Simulation summary

At the LDA level, the (100) Ca₃HfZr₂N₆ surface (space group C2/m) (d_slab = 21.1 Å) (remark: doubtful: it includes the strain energy of another functional's geometry) shows a surface energy of 1.22 J m⁻².

According to r2SCAN+SOC, a Sb dopant on a Ge site (Sb_Ge) in Si₇C₅Ge₂ (space group Imm2) (substitution level 1/4) has an average DOS within approximately ±0.4 eV of the Fermi level of 0.093 states/eV per atom.